Compound	Space group	System	Method	Remark	Result
Pd2AgSb(110)	Fm-3m, no. 225	6.8 Å film	DFT-PBEsol	doubtful	near-Fermi-level density of states (DOS, window half-width ≈ 0.2 eV) 0.496 states/eV per atom
Sc2TiZn3(110)	P4/mmm, no. 123	4.6 Å film	HSEsol	-	near-Fermi-level density of states (DOS, window half-width ≈ 0.2 eV) 0.642 states/eV per atom
Ti4InBiN2	P-6m2	(11-20) surface, 4.8 Å film	DFT-PBEsol	-	near-Fermi-level density of states (DOS, window half-width ≈ 0.2 eV) 0.666 states/eV per atom
Hf2N(001)	Pnnm, no. 58	8.0 Å film	HISS+SOC	-	near-Fermi-level density of states (DOS, window half-width ≈ 0.2 eV) 0.508 states/eV per atom
Y3Au4Ga2(010)	C2/m, no. 12	6.8 Å film	DFT-r2SCAN	-	near-Fermi-level density of states (DOS, window half-width ≈ 0.2 eV) 0.549 states/eV per atom
Ba3Mg2(110)	P4/mmm, no. 123	9.1 Å film	DFT-r2SCAN	-	near-Fermi-level density of states (DOS, window half-width ≈ 0.2 eV) 1.273 states/eV per atom
Ni2B(001)	Pnma, no. 62	9.3 Å film	MS1	-	near-Fermi-level density of states (DOS, window half-width ≈ 0.2 eV) 0.562 states/eV per atom
ScZr4N5(110)	I4/m, no. 87	15.2 Å film	r2SCAN+SOC	-	near-Fermi-level density of states (DOS, window half-width ≈ 0.2 eV) 0.300 states/eV per atom
MgTi	P4/nmm	-	SCAN+rVV10	-	near-Fermi-level density of states (DOS, window half-width ≈ 0.2 eV) 0.564 states/eV per atom; avg. Fermi velocity vF 2.939 10⁵ m/s
Sc6Au5Ga(010)	Cmmm, no. 65	7.1 Å film	DFT-HSE06	doubtful	near-Fermi-level density of states (DOS, window half-width ≈ 0.2 eV) 0.538 states/eV per atom
Ir5Rh4(100)	I4/mmm, no. 139	4.0 Å film	HLE17	-	near-Fermi-level density of states (DOS, window half-width ≈ 0.2 eV) 1.972 states/eV per atom
Ta4Co5(100)	I4/mmm, no. 139	4.0 Å film	PBEsol+SOC	-	near-Fermi-level density of states (DOS, window half-width ≈ 0.2 eV) 1.284 states/eV per atom; largest single-site spin moment (m_max) 1.381 μ_B; maximum absolute site-resolved orbital moment m_orb 0.109 μ_B
CsCo2S2(101)	I4/mmm, no. 139	10.7 Å film	DFT-r2SCAN	-	near-Fermi-level density of states (DOS, window half-width ≈ 0.2 eV) 0.249 states/eV per atom; spin polarization near EF -66.49 %; largest single-site spin moment (m_max) 2.213 μ_B
CrB-type ZrSi(100)	-	7.5 Å film	DFT-HSE06	-	near-Fermi-level density of states (DOS, window half-width ≈ 0.2 eV) 0.546 states/eV per atom
HfPdCuGa(110)	F-43m, no. 216	4.4 Å film	DFT-PBEsol	-	near-Fermi-level density of states (DOS, window half-width ≈ 0.2 eV) 0.645 states/eV per atom
HfNi2Cu(100)	I4/mmm, no. 139	7.5 Å film	DFT-PBEsol	-	near-Fermi-level density of states (DOS, window half-width ≈ 0.2 eV) 0.849 states/eV per atom
Y2ZnAl	P4/mmm, no. 123	-	N12	-	near-Fermi-level density of states (DOS, window half-width ≈ 0.2 eV) 0.620 states/eV per atom; avg. Fermi velocity vF 3.473 10⁵ m/s
MoRh2Al(110)	P4/mmm, no. 123	6.0 Å film	DFT-PBEsol	-	near-Fermi-level density of states (DOS, window half-width ≈ 0.2 eV) 0.928 states/eV per atom
CoCuSn2	P-6m2, no. 187	-	HSE12s	-	near-Fermi-level density of states (DOS, window half-width ≈ 0.2 eV) 0.439 states/eV per atom
Ta4C2N(11-20)	R-3m, no. 166	7.8 Å film	BEEF-vdW	-	near-Fermi-level density of states (DOS, window half-width ≈ 0.2 eV) 0.596 states/eV per atom
Al5Se8(001)	F-43m, no. 216	10.4 Å film	DFT-r2SCAN	-	near-Fermi-level density of states (DOS, window half-width ≈ 0.2 eV) 0.273 states/eV per atom
VRuRhZn	F-43m, no. 216	-	r2SCAN+SOC	-	near-Fermi-level density of states (DOS, window half-width ≈ 0.2 eV) 0.213 states/eV per atom; avg. Fermi velocity vF 2.515 10⁵ m/s
Co2Pt2Ni3	R-3m, no. 166	-	DFT-r2SCAN	-	near-Fermi-level density of states (DOS, window half-width ≈ 0.2 eV) 1.067 states/eV per atom; spin polarization near EF -72.28 %; largest single-site spin moment (m_max) 2.067 μ_B
Ru3Co2	P-3m1, no. 164	-	DFT-r2SCAN	-	near-Fermi-level density of states (DOS, window half-width ≈ 0.2 eV) 0.949 states/eV per atom; spin polarization near EF -5.33 %; largest single-site spin moment (m_max) 1.827 μ_B